First-principles data

With r2SCAN+SOC, we obtain for a neutral Sr vacancy in Sr2Pt3InGe4 (space group P-4m2) (30-atom cell, from the pure elements) (remark: doubtful: it includes the strain energy of another functional's geometry) a formation energy of 3.82 eV.
With r2SCAN+D3(BJ), we obtain for 1T-PdSe2 (space group P-3m1) an a-axis length of 3.748 Å, a lattice parameter c of 4.863 Å, a calculated density of 7.419 g/cm^3, a mean NN distance of 2.521 Å and an average nearest-neighbor distance around Se (CN = 3) of 2.521 Å. Experiment gives PdSe2 (distorted pyrite-type orthorhombic, Pbca) a density of 6.77 g/cm³.
With TM, we obtain for hexagonal hafnium diboride an average DOS within approximately ±0.4 eV of the Fermi level of 0.098 states/eV per atom.
Calculations on Hf substituting for Zr (site 1 of 2) in GaIr2NiZn2Zr3 (space group Cm, #8) (sublattice concentration 1/9) with TPSS yield an average DOS within approximately ±0.4 eV of the Fermi level of 0.640 states/eV per atom.
With TASK, we obtain for AgMo3(010) (space group Cmmm, #65) (8.7 Å thick layer) an average DOS within approximately ±0.2 eV of the Fermi level of 0.708 states/eV per atom.
With r2SCAN+SOC, we obtain for Ga4Ir5Ru(101) (space group P4/mmm, #123) (11.2 Å thick layer) an E_vac − EF of 4.54 eV.
Calculations on a thin film exposing the (010) face of thallium(I) fluoride (approx. thickness 9 Å, K instead of the outermost Tl) with rMGGAC yield an ionisation energy of 4.61 eV.
Calculations on Cu2La4O(100) (space group I4/mmm, #139) (12.3 Å thick layer) with DFT (PBEsol) yield an average DOS within approximately ±0.2 eV of the Fermi level of 1.041 states/eV per atom.
With DFT (PBEsol), we obtain for BaIrRhSi2 (space group I-4m2, #119) a mean atomic volume of 19.6 Å³/atom.
With DFT (PBEsol), we obtain for LaRh2Pt3 (space group Cmmm) a mean atomic volume of 17.7 Å³/atom.
With DD-RSH-CAM, we obtain for InN6Sc2Y3 (space group P-3m1, #164) a computed largest eigenvalue gap in the neighborhood of the Fermi level of 1.491 eV and a computed gap between the highest occupied and lowest unoccupied levels of 1.491 eV.
Calculations on As substituting for Se in stannite copper cadmium tin selenide (space group I-42m, #121) (sublattice concentration 1/16) with AM05 (remark: doubtful: it includes the strain energy of another functional's geometry) yield a ΔE_sub of 1.01 eV.
Calculations on Sn substituting for Tl in FeNa2O4Tl (space group P2/m, #10) (sublattice concentration 1/4) with PBEsol+U (remark: doubtful) yield a total magnetization of the cell of 0.001 μ_B and a maximum site-projected spin moment of 4.065 μ_B.
With HISS, we obtain for a neutral Ga-site vacancy in Cu2GaRuSc4 (space group R-3m, #166) (32 atoms/cell) an average DOS within approximately ±0.4 eV of the Fermi level of 0.463 states/eV per atom.
With MS-B86bl, we obtain for K substituting for Sr in strontium tungstate (space group C2/c, #15) (sublattice concentration 1/4) a total magnetization of the cell of 1 μ_B and a maximum site-projected spin moment of 0.084 μ_B.
With optPBE-vdW, we obtain for C substituting for O (site 1 of 4) in Sr3Sn2O7 (space group Cmcm) (1 in 14) a computed largest eigenvalue gap in the neighborhood of the Fermi level of 1.047 eV and a computed gap between the highest occupied and lowest unoccupied levels of 1.047 eV.
Calculations on Pt5Ni7 (space group C2/m) with DFT (PBEsol) yield a ΔHf of -0.04 eV per atom.
With HSE12s, we obtain for tantalum diselenide (space group P-6m2, #187) an average DOS within approximately ±0.4 eV of the Fermi level of 0.569 states/eV per atom.
Calculations on RaSrCdSb2 (space group Cmc21) with DFT (PBEsol) yield an average electron effective mass of 0.25 m_0.
Calculations on Cu2HgS4Si (space group I-42m, #121) with DFT (PBEsol) yield a mean atomic volume of 18.8 Å³/atom.
With DFT-LDA, we obtain for a 2D sheet of Bi2F12Mg (space group P-1, #2) (2 layers thick) a computed band-gap energy of 2.54 eV.
With r2SCAN meta-GGA, we obtain for CGe3Si3Sn(11-20) (space group R3m, #160) (9.6 Å thick layer) a specific surface energy of 1.29 J/m2.
Calculations on AsSb3Sn2Zn2 (space group C2, #5) with PET-OMat-S (machine-learned potential) yield a polycrystalline shear modulus in the Voigt-Reuss-Hill approximation of 22.34 GPa, an E_VRH of 56.85 GPa, a polycrystalline Poisson's ratio ν (Hill average) of 0.273, an isotropic aggregate VP of 3.639 km/s, a transverse acoustic velocity vT in polycrystalline form of 2.035 km/s and a Debye characteristic temperature from elastic data of 214.5 K.
With DFT (PBEsol), we obtain for N6Y5Zr(010) (space group C2/m, #12) (5.1 Å thick layer) an E_vac − EF of 2.40 eV.
Calculations on W substituting for Hf (site 1 of 3) in Hf3N4V (space group R-3m, #166) (5.56% W doping) with r2SCAN+rVV10 yield an average DOS within approximately ±0.4 eV of the Fermi level of 0.385 states/eV per atom.
With DFT (PBEsol), we obtain for Cd substituting for Al in Al2CV3 (space group P4_132, #213) (sublattice concentration 1/8) an average DOS within approximately ±0.4 eV of the Fermi level of 0.527 states/eV per atom.
Calculations on a 2D sheet of IrPt2S6 (space group C2/m, #12) (1 ML) with r2SCAN+SOC yield an average DOS within approximately ±0.2 eV of the Fermi level of 0.498 states/eV per atom.
Calculations on Ba substituting for Na in sodium hexafluorobismuthate (space group R-3, #148) (sublattice concentration 1/4) with HSE06 hybrid DFT yield a computed largest eigenvalue gap in the neighborhood of the Fermi level of 5.088 eV.
With DFT (PBEsol), we obtain for CGe4(110) (space group C2/m, #12) (7.2 Å thick layer) an E_vac − EF of 4.28 eV.
With PBEsol+SOC, we obtain for a thin film exposing the (110) face of AlOs (approx. thickness 11 Å, Ir instead of the outermost Os) an E_vac − EF of 5.07 eV.
With DFT (PBEsol), we obtain for Cl2Li(100) (space group P-1, #2) (7.0 Å thick layer) an ionisation energy of 7.29 eV.
With SevenNet-l3i5 (machine-learned potential), we obtain for F6PdRu (space group R-3, #148) a K0 of 20 GPa.